Relaxed structures from a DFT study of an O vacancy near the interface of amorphous SiO2 on β-Ga2O3(010)

They can include metastable forms and reference structures, such as a clean host or a free molecule. Learned potentials proposed many of the starting structures, and made any amorphous part.

A periodic cell (Ga64O175Si40, charge +1, net moment 1 μB), relaxed in HSE06:
279
Lattice="12.2476 0 0 -2.7362 11.2917 0 0 0 24.9266" pbc="T T T"
O 1.21 3.14 0.168
O 8.714 5.154 0.323
Ga 9.816 6.714 0.343
O 9.915 2.749 0.472
Ga 6.715 5.156 0.498
O 7.638 10.519 0.535
Ga 0.2 4.559 0.634
Ga 4.095 0.924 0.674
O 8.439 8.085 0.729
O 6.1 1.361 0.809
O 5.267 4.201 0.771
O 4.6 7.057 0.776
O 3.978 9.622 0.792
O 1.137 6.11 0.894
O 0.612 8.815 0.946
Ga 5.564 10.389 0.963
Ga -2.17 11.272 1.022
O 2.213 0.693 1.059
Ga 2.897 6.414 1.219
O -1.485 6.831 1.94
O -0.72 4.147 2.233
Ga 0.426 7.479 2.155
Ga 2.882 9.553 2.203
O -2.231 9.823 2.178
Ga 4.474 3.842 2.291
O 6.92 5.928 2.268
O 6.341 8.958 2.345
O 0.013 1.21 2.357
Ga 7.078 1.547 2.387
O 3.783 2.149 2.399
O 7.838 3.227 2.4
Ga 9.75 3.398 2.41
Ga 5.656 7.242 2.393
Ga 8.274 9.099 2.44
O 1.788 10.979 2.36
O 8.352 0.212 2.482
Ga 1.893 1.789 2.523
O 3.186 5.151 2.514
O 2.446 7.717 2.511
Ga 9.87 6.582 3.555
Ga 7.251 4.611 3.72
O 9.236 4.846 3.714
O 0.059 8.527 3.728
Ga -1.073 9.957 3.679
Ga 11.248 0.899 3.823
Ga 0.278 4.312 3.8
O 8.61 7.899 3.808
O 3.961 9.653 3.816
O 2.287 0.414 3.927
Ga 4.306 0.695 3.893
O 6.116 1.333 3.925
O 10.035 2.273 3.865
O 1.533 2.984 3.914
O 5.44 4.016 3.879
O 0.907 6.052 3.864
O 4.747 6.95 3.939
Ga 5.779 10.233 3.906
O 7.829 10.45 3.86
Ga 2.893 6.335 4.01
O -1.423 6.735 5.128
O -0.703 4.064 5.347
Ga 0.398 7.373 5.273
Ga 8.352 9.125 5.344
Ga 2.999 9.4 5.343
O -2.049 9.704 5.265
O 8.341 0.081 5.43
O -0.041 1.105 5.388
Ga 7.128 1.45 5.435
Ga 1.8 1.716 5.42
O 3.779 2.005 5.408
O 7.781 3.187 5.38
Ga 9.733 3.424 5.386
Ga 4.425 3.76 5.394
O 7.039 5.709 5.357
Ga 5.806 7.067 5.439
O 2.373 7.633 5.424
O 6.36 8.855 5.364
O 1.758 10.749 5.407
O 3.196 5.13 5.479
Ga 9.809 6.543 6.597
Ga 7.267 4.458 6.829
O 9.209 4.767 6.833
O 8.571 7.899 6.814
O 0.092 8.438 6.846
Ga -1.055 9.866 6.811
O 2.296 0.336 6.907
Ga 4.269 0.588 6.945
Ga 11.22 0.883 6.909
O 6.084 1.218 6.935
O 9.972 2.219 6.871
O 1.541 2.848 6.935
Ga 0.324 4.21 6.866
O 0.913 5.97 6.921
O 3.99 9.54 6.897
Ga 5.818 10.15 6.882
O 7.843 10.427 6.865
O 5.42 3.952 6.964
Ga 2.936 6.282 6.992
O 4.851 6.83 6.995
O -1.6 6.633 8.237
Ga 8.339 9.176 8.334
O -2.068 9.651 8.344
O 8.3 0.047 8.398
O -0.033 1.03 8.45
Ga 1.8 1.605 8.435
O 3.772 1.924 8.447
O 7.709 3.094 8.379
Ga 9.745 3.306 8.395
O -0.708 3.983 8.371
Ga 0.32 7.203 8.36
O 2.399 7.57 8.418
O 6.36 8.842 8.388
Ga 3.009 9.328 8.448
Ga 7.026 1.349 8.495
Ga 4.39 3.683 8.488
O 3.223 5.089 8.5
O 7.234 5.734 8.521
Ga 5.874 7.051 8.51
O 1.778 10.687 8.491
Ga 9.121 6.276 9.191
O 9.222 4.596 9.844
O 8.513 7.854 9.775
Ga 5.866 10.165 9.845
O 7.794 10.4 9.845
O 2.288 0.193 9.912
O 10.012 2.084 9.873
O 1.503 2.846 9.886
Ga 0.298 4.216 9.876
O 0.943 5.923 9.909
O -0.055 8.262 9.886
Ga -1.081 9.748 9.894
Ga 4.182 0.567 10.037
Ga 11.265 0.778 10.005
O 6.041 1.086 10.046
O 5.439 3.841 10.041
Ga 7.273 4.229 9.974
Ga 2.939 6.281 9.991
O 4.88 6.929 10.027
O 4.032 9.565 9.974
O 7.785 3 11.294
O 2.402 7.593 11.31
O 3.658 1.921 11.362
Ga 9.649 3.125 11.383
O -0.714 3.81 11.357
Ga 8.311 8.63 11.427
O -2.331 9.659 11.362
O 8.258 0.013 11.482
O 3.668 5.195 11.469
Ga 0.559 7.327 11.473
O 0.061 0.893 11.593
Ga 7.018 1.385 11.596
Ga 1.769 2.046 11.575
Ga 4.369 3.543 11.604
O 7.148 5.608 11.566
Ga 3.103 9.251 11.565
Ga 5.313 6.262 11.656
O 6.519 9.038 11.69
O 1.676 10.481 11.768
O 9.744 5.016 12.451
O -0.07 8.675 12.531
Si -2.225 10.863 12.467
O 0.058 5.999 12.63
Si 5.677 10.101 12.625
Si -0.852 4.739 12.713
Si 8.345 5.873 12.735
O 8.675 7.421 12.713
O 9.77 2.177 12.937
O 4.231 9.527 12.944
Si 0.558 10.059 12.938
O -0.692 11.16 12.891
O 5.897 1.584 12.976
O 5.056 6.59 13.388
O 4.906 3.914 13.538
O 9.037 10.453 13.654
O -0.624 3.71 13.947
O 6.45 10.698 13.88
Si 5.709 2.557 14.214
O 7.921 5.285 14.155
Si 10.473 2.58 14.316
Si 4.573 5.422 14.369
O 1.107 9.971 14.449
Si 7.84 10.909 14.677
O 3.012 5.434 14.82
O 7.091 2.959 14.883
O 10.885 1.169 15.038
O 9.557 3.417 15.35
Si 8.132 4.12 15.268
O 4.764 1.982 15.355
O 1.303 7.468 15.528
O 5.54 5.387 15.636
Si 1.273 9.088 15.8
O 7.732 9.891 15.914
Si 2.304 6.275 16.044
O 2.692 9.515 16.432
O 7.128 7.352 16.474
O 5.205 9.126 16.468
O 7.82 4.818 16.678
O 3.568 7.049 16.706
Si 6.59 5.869 16.774
Si 6.77 8.898 16.768
Si 4.514 2.109 16.942
O 0.156 9.474 16.906
O 3.035 1.508 17.091
O 1.561 5.262 17.091
Si 3.828 8.601 17.107
O 4.56 3.648 17.447
O 5.577 1.296 17.854
O 5.949 5.698 18.247
O 0.774 1.888 18.345
O 6.908 9.152 18.335
O 10.499 2.218 18.419
O 8.7 11.027 18.438
Si 2.285 1.386 18.507
O 7.955 2.072 18.536
Si -0.02 9.669 18.511
Si 1.053 5.466 18.646
O 3.717 8.613 18.724
Si 5.159 4.39 18.776
O -0.557 5.418 18.778
Si 11.68 1.258 18.932
O -0.488 11.142 18.938
O 1.614 6.937 18.953
O -1.176 8.645 18.956
Si 6.47 1.805 19.115
Si 9.23 2.719 19.279
Si 7.794 10.015 19.336
O 9.374 4.315 19.449
O 1.337 9.434 19.354
O 3.059 2.313 19.572
O 6.02 3.292 19.585
Si 2.375 8.213 19.554
O 1.54 4.411 19.785
O 4.009 4.819 19.806
Si 10.549 5.316 19.923
O 9.825 6.721 20.155
Si 10.123 8.289 20.196
O 8.707 9.014 20.171
O 6.358 0.769 20.341
Si 2.91 3.741 20.336
O 6.878 10.836 20.377
O 11.625 1.18 20.564
O 9.223 2.109 20.778
O 2.692 7.871 21.081
Si 10.142 0.85 21.206
O -0.997 4.939 21.353
O -1.433 8.762 21.578
Si 5.719 0.432 21.796
O 4.204 0.972 21.839
O 3.126 3.416 21.903
O 3.213 10.158 22.112
Si 2.868 8.631 22.486
O 10.085 0.603 22.749
Si 3.397 2.028 22.789
Si 11.095 4.282 22.8
O 6.535 1.246 22.93
O -0.225 2.967 22.883
O 1.885 1.449 23.018
O 9.53 3.845 22.965
Si -1.891 8.778 23.109
O 4.085 7.805 23.221
O 8.821 9.371 23.335
O 1.523 8.48 23.371
O 10.286 7.289 23.67
Si 0.755 2.159 23.882
O 6.359 6.307 24.02
O -0.864 9.694 23.953
O 4.051 2.239 24.219
O -0.92 5.062 24.22
Si 5.289 7.474 24.209
O 6.232 8.844 24.302
Si 6.999 1.581 24.394
O 7.488 3.15 24.385
Si 0.719 9.466 24.419
O 1.525 10.822 24.432
O -0.172 0.945 24.543
Ga 10.185 0.975 24.477
Si 8.989 3.739 24.457
Si 7.82 9.133 24.551
O 8.322 0.662 24.759

A periodic cell (Ga64O175Si40, charge +1, net moment 1 μB), relaxed in HSE06:
279
Lattice="12.2476 0 0 -2.7362 11.2917 0 0 0 24.9266" pbc="T T T"
O 1.215 3.136 0.178
O 8.729 5.164 0.322
Ga 9.815 6.735 0.346
O 9.929 2.768 0.466
Ga 6.724 5.158 0.509
O 7.635 10.524 0.539
Ga 0.21 4.574 0.614
Ga 4.115 0.926 0.663
O 8.439 8.098 0.729
O 6.107 1.372 0.814
O 5.28 4.2 0.791
O 4.612 7.065 0.78
O 3.991 9.636 0.792
O 1.148 6.119 0.889
O 0.575 8.821 0.94
O 2.229 0.699 1.034
Ga 5.575 10.401 0.977
Ga -2.148 11.264 1.009
Ga 2.907 6.427 1.215
O -1.482 6.845 1.938
O -0.719 4.168 2.21
Ga 0.434 7.49 2.159
Ga 2.901 9.568 2.207
O -2.224 9.832 2.179
O 0.021 1.217 2.329
Ga 4.484 3.855 2.314
O 6.93 5.938 2.273
O 6.346 8.97 2.35
O 1.795 10.986 2.348
Ga 7.092 1.562 2.388
O 3.791 2.159 2.393
O 7.842 3.244 2.394
Ga 9.753 3.424 2.398
Ga 5.666 7.251 2.398
Ga 8.278 9.116 2.439
O 8.361 0.224 2.495
Ga 1.897 1.819 2.471
O 3.197 5.168 2.514
O 2.453 7.737 2.498
Ga 9.872 6.599 3.55
Ga 7.253 4.621 3.73
O 9.241 4.862 3.708
O 0.07 8.552 3.729
Ga -1.064 9.976 3.681
Ga 11.254 0.917 3.795
O 10.04 2.289 3.846
Ga 0.283 4.341 3.77
O 0.91 6.079 3.844
O 8.617 7.92 3.808
O 3.967 9.669 3.82
O 2.295 0.439 3.902
Ga 4.313 0.716 3.872
O 6.123 1.346 3.919
O 1.538 3.01 3.863
O 5.442 4.029 3.905
O 4.752 6.967 3.941
Ga 5.785 10.246 3.918
O 7.835 10.468 3.858
Ga 2.901 6.352 4.007
O -1.415 6.759 5.117
Ga 1.808 1.747 5.348
O -0.697 4.081 5.314
Ga 0.403 7.399 5.274
Ga 8.361 9.146 5.342
Ga 3 9.417 5.344
O -2.037 9.739 5.27
O 8.341 0.091 5.442
O -0.027 1.125 5.357
Ga 7.139 1.469 5.427
O 3.789 2.024 5.407
O 7.783 3.208 5.37
Ga 9.736 3.445 5.365
Ga 4.439 3.784 5.439
O 7.046 5.731 5.355
Ga 5.806 7.08 5.449
O 2.375 7.652 5.415
O 6.36 8.869 5.37
O 1.762 10.77 5.394
O 3.197 5.146 5.472
Ga 9.809 6.559 6.58
O 9.992 2.229 6.846
O 1.558 2.908 6.844
Ga 0.321 4.258 6.83
Ga 7.274 4.492 6.837
O 9.236 4.773 6.803
O 8.591 7.929 6.803
O 0.096 8.47 6.849
Ga -1.048 9.896 6.822
O 2.317 0.373 6.906
Ga 4.289 0.62 6.918
Ga 11.225 0.885 6.87
O 6.096 1.241 6.929
O 0.9 6.008 6.885
O 3.982 9.55 6.905
Ga 5.815 10.147 6.892
O 7.843 10.435 6.856
O 5.427 3.973 7.01
Ga 2.937 6.292 6.987
O 4.842 6.839 6.999
O -1.598 6.639 8.216
Ga 1.807 1.714 8.288
Ga 0.302 7.204 8.35
Ga 8.334 9.178 8.332
O 8.298 0.033 8.409
O 0.008 1.035 8.394
O 7.757 3.097 8.355
Ga 9.788 3.326 8.366
O -0.654 3.968 8.354
O 7.297 5.792 8.446
O 2.37 7.581 8.414
O 6.355 8.823 8.409
O -2.063 9.672 8.353
Ga 7.063 1.364 8.477
O 3.777 1.977 8.488
O 3.153 5.071 8.467
Ga 5.848 7.027 8.539
Ga 3.005 9.331 8.459
O 1.795 10.725 8.481
Ga 4.432 3.764 8.604
Ga 9.11 6.279 9.164
O 10.068 2.101 9.848
O 9.291 4.593 9.804
O 8.561 7.87 9.778
O 7.803 10.431 9.784
Ga 11.284 0.777 9.938
O 1.467 2.752 9.865
Ga 0.317 4.182 9.891
O 0.898 5.908 9.893
O -0.068 8.238 9.896
Ga -1.125 9.682 9.925
Ga 5.875 10.154 9.868
O 2.311 0.131 9.965
Ga 4.252 0.625 9.98
O 6.058 1.175 10.024
O 5.542 4.132 10.04
Ga 7.371 4.192 9.961
Ga 2.878 6.267 9.973
O 4.816 6.818 10.026
O 4.028 9.547 9.985
Ga 1.849 1.519 11.213
O 7.851 2.963 11.288
O 3.432 4.962 11.328
O 2.376 7.556 11.319
O 3.649 1.856 11.42
Ga 9.702 3.088 11.389
O -0.654 3.77 11.392
Ga 5.269 5.629 11.377
O 9.871 9.629 11.391
O 8.206 0.017 11.493
O 7.279 5.57 11.46
Ga 0.542 7.307 11.487
Ga 8.288 8.54 11.455
O 0.09 0.861 11.591
Ga 6.982 1.414 11.616
Ga 3.142 9.178 11.592
O 6.561 9.117 11.654
O 1.715 10.424 11.801
Ga 3.278 3.465 12.312
O 9.782 4.976 12.453
O -0.113 8.669 12.522
Si -2.251 10.811 12.504
Si 5.68 10.111 12.627
Si -0.826 4.713 12.736
Si 8.36 5.821 12.693
O 0.085 5.976 12.659
O 8.695 7.373 12.747
O -0.694 11.16 12.834
O 9.846 2.119 12.925
Si 0.57 10.031 12.927
O 5.934 1.471 13.049
O 4.274 9.456 12.968
O 5.072 6.217 13.103
O 4.666 3.736 13.736
O 9.052 10.454 13.721
O 6.46 10.702 13.884
O -0.622 3.701 13.992
O 7.882 5.213 14.085
Si 5.643 2.428 14.267
Si 10.474 2.561 14.326
Si 4.567 5.367 14.342
O 1.04 9.961 14.463
Si 7.825 10.915 14.715
O 3.002 5.495 14.793
O 6.967 2.981 14.945
O 10.885 1.168 15.08
Si 8.076 4.099 15.241
O 9.486 3.365 15.312
O 4.792 1.719 15.408
O 1.268 7.471 15.544
O 5.532 5.504 15.598
Si 1.234 9.091 15.816
Si 2.288 6.29 16.043
O 7.703 9.911 15.957
O 2.659 9.523 16.429
O 7.137 7.384 16.53
O 5.174 9.124 16.464
O 7.82 4.85 16.633
O 3.537 7.061 16.727
Si 6.589 5.893 16.76
Si 6.734 8.92 16.802
O 0.125 9.477 16.927
Si 4.519 1.994 16.968
O 3.01 1.471 17.117
O 1.562 5.254 17.083
Si 3.795 8.615 17.114
O 4.624 3.565 17.382
O 5.542 1.198 17.934
O 5.942 5.657 18.22
O 0.749 1.872 18.349
O 10.471 2.174 18.404
O 6.823 9.2 18.367
Si 2.255 1.361 18.528
O 7.929 2.06 18.523
Si -0.061 9.652 18.533
O 8.696 10.995 18.486
Si 1.051 5.454 18.639
Si 5.16 4.338 18.727
O 3.682 8.638 18.73
O -0.561 5.408 18.757
Si 11.66 1.238 18.944
O -1.225 8.627 18.949
O 1.608 6.924 18.958
O -0.529 11.122 18.974
Si 6.464 1.768 19.144
Si 9.211 2.701 19.261
O 9.375 4.296 19.417
O 1.291 9.41 19.382
Si 7.76 10 19.373
O 3.036 2.288 19.582
O 5.993 3.257 19.588
Si 2.352 8.207 19.564
O 3.988 4.788 19.724
O 1.527 4.398 19.782
Si 10.549 5.292 19.905
O 9.82 6.688 20.166
Si 10.085 8.26 20.195
O 8.647 8.944 20.168
Si 2.904 3.73 20.318
O 6.401 0.747 20.381
O 6.876 10.829 20.432
O 11.606 1.2 20.576
O 9.196 2.109 20.767
O 2.684 7.861 21.088
Si 10.127 0.869 21.224
O -0.986 4.905 21.326
O -1.466 8.764 21.563
Si 5.732 0.417 21.822
O 4.223 0.974 21.839
O 3.152 3.427 21.887
O 3.216 10.143 22.133
Si 2.867 8.615 22.496
O 10.071 0.65 22.769
Si 3.416 2.039 22.78
Si 11.109 4.279 22.786
O -0.215 2.963 22.886
O 6.547 1.233 22.952
O 1.902 1.464 23.009
O 9.54 3.856 22.958
Si -1.898 8.789 23.102
O 4.085 7.786 23.226
O 8.818 9.389 23.336
O 1.522 8.467 23.382
O 10.282 7.303 23.67
Si 0.769 2.157 23.881
O -0.861 9.71 23.928
O 6.367 6.302 24.025
O 4.068 2.247 24.211
O -0.893 5.077 24.189
Si 5.298 7.471 24.21
O 6.236 8.843 24.29
Si 7.014 1.591 24.407
O 7.498 3.162 24.383
Si 8.998 3.753 24.448
Si 0.715 9.467 24.415
O 1.533 10.816 24.426
O -0.156 0.935 24.533
Ga 10.199 0.991 24.497
Si 7.818 9.142 24.549
O 8.336 0.681 24.785

A periodic cell (Ga64O175Si40), relaxed in HSE06:
279
Lattice="12.2476 0 0 -2.7362 11.2917 0 0 0 24.9266" pbc="T T T"
O 1.225 3.131 0.139
O 8.713 5.132 0.343
Ga 9.797 6.707 0.429
O 9.914 2.727 0.468
Ga 6.71 5.131 0.523
O 7.65 10.51 0.538
Ga 0.202 4.535 0.623
Ga 4.09 0.901 0.683
O 5.245 4.188 0.749
O 6.106 1.331 0.817
O 4.585 7.035 0.794
O 8.418 8.064 0.76
O 3.974 9.601 0.804
O 1.115 6.094 0.899
O 2.198 0.664 1.035
O 0.5 8.767 0.959
Ga 5.562 10.367 0.979
Ga -2.183 11.234 1.022
Ga 2.872 6.404 1.226
O -1.516 6.788 2.029
O -0.726 4.107 2.209
Ga 0.394 7.443 2.2
Ga 2.897 9.534 2.23
O -2.248 9.79 2.191
O -0.007 1.176 2.342
Ga 4.448 3.817 2.267
O 6.905 5.894 2.283
Ga 7.076 1.524 2.405
O 3.773 2.114 2.36
O 7.826 3.209 2.39
Ga 9.74 3.384 2.414
Ga 5.647 7.211 2.41
O 6.335 8.927 2.352
O 1.775 10.938 2.367
O 8.346 0.182 2.495
Ga 1.886 1.741 2.513
O 3.157 5.126 2.505
O 2.413 7.707 2.51
Ga 8.268 9.06 2.483
O 9.232 4.806 3.739
Ga 9.879 6.545 3.692
Ga -1.101 9.909 3.706
Ga 11.225 0.868 3.811
O 10.01 2.237 3.848
Ga 0.276 4.268 3.772
Ga 7.229 4.561 3.751
O 8.603 7.862 3.845
O 0.004 8.463 3.78
O 3.962 9.619 3.832
O 2.265 0.364 3.905
Ga 4.297 0.645 3.905
O 6.109 1.288 3.93
O 1.529 2.941 3.891
O 5.407 3.973 3.852
O 0.867 6.021 3.858
O 4.713 6.921 3.935
Ga 5.78 10.204 3.932
O 7.814 10.415 3.871
Ga 2.86 6.303 4.014
O -0.709 4.013 5.305
O 6.991 5.67 5.349
O -1.468 6.687 5.299
Ga 0.36 7.309 5.345
O -2.071 9.664 5.293
O -0.065 1.054 5.372
Ga 7.119 1.421 5.449
Ga 1.777 1.653 5.407
O 3.753 1.943 5.367
O 7.746 3.164 5.353
Ga 9.707 3.409 5.372
Ga 4.379 3.704 5.36
Ga 5.769 7.029 5.442
O 2.344 7.596 5.417
O 6.35 8.811 5.374
Ga 8.344 9.058 5.385
Ga 2.985 9.354 5.354
O 1.74 10.695 5.401
O 8.331 0.045 5.451
O 3.157 5.081 5.458
O 9.945 2.162 6.827
Ga 0.334 4.165 6.809
O 9.184 4.701 6.826
Ga 9.789 6.461 6.842
O 8.559 7.831 6.844
Ga -1.072 9.813 6.84
O 2.276 0.284 6.875
Ga 4.246 0.531 6.948
Ga 11.186 0.828 6.894
O 6.062 1.149 6.929
O 1.534 2.794 6.901
O 5.366 3.855 6.91
Ga 7.205 4.44 6.853
O 0.911 5.929 6.911
O 0.104 8.412 6.903
O 3.978 9.506 6.903
Ga 5.809 10.109 6.908
O 7.824 10.36 6.894
Ga 2.913 6.229 6.99
O 4.78 6.827 6.973
O 7.693 3.024 8.341
Ga 9.688 3.284 8.331
O -0.742 3.948 8.276
Ga 8.332 9.04 8.342
O 8.281 0.011 8.429
O -0.048 0.945 8.415
Ga 1.777 1.533 8.416
O 3.743 1.872 8.433
O 6.978 5.583 8.434
O -1.499 6.599 8.42
Ga 0.375 7.193 8.434
O 2.369 7.528 8.419
O 6.338 8.792 8.415
Ga 2.975 9.286 8.439
O -2.081 9.554 8.364
Ga 6.982 1.31 8.499
Ga 4.393 3.626 8.472
O 3.219 5.033 8.488
Ga 5.804 6.992 8.51
O 1.754 10.643 8.476
O 9.23 4.566 9.72
O 2.273 0.094 9.809
O 1.426 2.809 9.792
Ga 0.234 4.182 9.774
O 8.497 7.788 9.795
O 10.081 2.089 9.855
Ga 7.273 4.34 9.888
O 0.962 5.853 9.921
Ga 9.679 6.364 9.905
Ga -1.071 9.662 9.907
Ga 5.805 10.114 9.859
O 7.809 10.365 9.933
Ga 4.099 0.531 10.036
Ga 11.309 0.766 10.012
O 5.972 1.06 10.05
O 5.471 3.716 9.994
Ga 2.955 6.17 10.014
O 4.792 6.91 10.021
O -0.06 8.165 10.026
O 3.957 9.566 9.969
O 7.838 3.112 11.227
Ga 9.709 3.245 11.283
O 2.448 7.495 11.334
Ga 8.158 8.832 11.305
O 3.483 1.902 11.354
O -0.729 3.928 11.361
O -2.312 9.64 11.371
O 8.177 0.136 11.516
Ga 7.021 1.532 11.504
O 3.754 5.032 11.464
O 7.053 5.714 11.497
O 6.27 9.135 11.524
Ga 3.048 9.197 11.547
O 0.17 0.923 11.574
Ga 1.702 2.37 11.595
Ga 4.528 3.37 11.598
Ga 0.641 7.118 11.632
O 9.721 6.061 11.712
Ga 5.245 6.249 11.666
O 1.583 10.37 11.762
Si -2.192 10.867 12.445
Si 8.32 6.253 12.509
Si 5.541 10.17 12.588
O 5.748 2.091 12.715
Si 0.352 4.074 12.658
O 0.665 5.623 12.73
O 0.001 8.447 12.706
O 8.111 7.803 12.807
O 9.817 2.383 12.887
O 4.093 9.641 12.956
Si 0.539 9.913 12.982
O -0.682 11.019 12.958
O 4.93 6.724 13.365
O 9 10.533 13.596
O 4.874 4.094 13.725
O 8.351 5.364 13.848
O 6.403 10.649 13.834
O -0.243 3.357 13.983
Si 5.784 2.8 14.184
Si 10.589 2.598 14.265
Si 4.566 5.589 14.426
O 1.146 9.941 14.481
O 7.266 3.142 14.639
Si 7.789 10.908 14.615
O 3.022 5.506 14.912
O 10.755 1.16 15.012
Si 8.359 4.278 15.033
O 5.061 1.958 15.332
O 9.77 3.57 15.258
O 5.617 5.656 15.632
O 1.294 7.475 15.634
Si 1.3 9.098 15.848
O 7.722 9.937 15.89
Si 2.302 6.296 16.136
O 7.967 4.942 16.44
O 5.223 9.056 16.47
O 2.721 9.521 16.484
O 7.301 7.441 16.599
Si 6.744 5.946 16.742
O 3.555 7.048 16.837
Si 6.8 8.957 16.782
Si 4.672 2.095 16.895
O 0.185 9.512 16.944
O 3.157 1.563 17.015
O 1.59 5.239 17.156
Si 3.85 8.603 17.168
O 4.763 3.645 17.369
O 5.648 1.249 17.872
O 6.173 5.64 18.228
O 0.859 1.931 18.295
O 6.868 9.327 18.33
Si 2.382 1.445 18.429
O 10.576 2.225 18.407
O 8.026 2.02 18.545
Si 0.015 9.715 18.543
O 8.816 11.049 18.464
Si 5.306 4.374 18.73
Si 1.095 5.479 18.701
O -0.509 5.394 18.813
O 3.739 8.654 18.788
Si 11.78 1.293 18.924
O -0.401 11.217 18.909
O 1.611 6.975 18.972
O -1.159 8.718 18.998
Si 6.541 1.762 19.132
Si 9.295 2.719 19.252
Si 7.843 10.074 19.334
O 9.391 4.322 19.383
O 1.355 9.464 19.409
O 3.156 2.372 19.491
O 6.096 3.255 19.587
Si 2.386 8.236 19.594
O 4.123 4.833 19.719
O 1.634 4.462 19.849
Si 10.556 5.31 19.911
O 9.839 6.722 20.101
O 8.691 8.99 20.135
Si 10.118 8.289 20.195
Si 3.029 3.773 20.303
O 6.413 0.734 20.361
O 6.968 10.908 20.392
O 11.721 1.241 20.559
O 9.318 2.171 20.773
O 2.68 7.852 21.117
Si 10.238 0.918 21.213
O -1.027 4.929 21.355
O -1.472 8.706 21.607
Si 5.741 0.402 21.807
O 4.225 0.94 21.822
O 3.254 3.414 21.861
O 3.217 10.131 22.139
Si 2.859 8.608 22.526
O 10.132 0.656 22.75
Si 3.434 2.02 22.764
Si 11.083 4.262 22.801
O 6.545 1.222 22.941
O -0.237 2.947 22.871
O 1.901 1.486 22.962
O 9.514 3.841 22.971
Si -1.905 8.747 23.144
O 4.082 7.779 23.244
O 8.8 9.328 23.35
O 1.516 8.451 23.412
O 10.302 7.281 23.761
Si 0.765 2.145 23.861
O -0.874 9.704 23.933
O 6.363 6.298 24.047
O 4.071 2.199 24.203
O -0.914 5.036 24.21
Si 5.283 7.455 24.239
O 6.221 8.831 24.328
Si 7.008 1.555 24.409
O 7.488 3.126 24.394
O -0.149 0.924 24.527
Ga 10.2 0.964 24.491
Si 8.985 3.724 24.466
Si 0.689 9.436 24.452
O 1.521 10.776 24.469
Si 7.811 9.111 24.579
O 8.332 0.632 24.757
